DFT results

DFT (PBEsol) run on Al6 Ga2 Mn1 in P-62m, No. 189 finished: formation energy per atom = -0.09 eV atom⁻¹
PET-OMat-S (machine-learned potential) run on Cd1 Se2 Sn1 in P4/mmm, No. 123 finished: formation energy per atom = -0.45 eV atom⁻¹
PET-OMAD-S (machine-learned potential) run on Al2 Ba1 H2 in P-3m1, No. 164 finished: formation energy per atom = -0.37 eV atom⁻¹
DFT (r2SCAN) run on La2 Si2 Te1 in R-3m, No. 166 finished: formation energy per atom = -1.21 eV atom⁻¹
hybrid DFT (HSE06) run on As4 Hg1 Sc4 Se1 in R3m, No. 160 finished: formation energy per atom = -0.96 eV atom⁻¹
DFT (PBEsol) run on Bi1 In4 Sb2 Se1 in I-42m, No. 121 finished: formation energy per atom = -0.07 eV atom⁻¹
DFT-LDA run on Hf1 S1 Te7 Zr3 in P3m1, No. 156 finished: formation energy per atom = -0.97 eV atom⁻¹
DFT-LDA run on ordered PbS0.8Se0.2 in I4/mmm, No. 139 (remark: doubtful: it includes the strain energy of another functional's geometry) finished: formation energy per atom = -0.59 eV atom⁻¹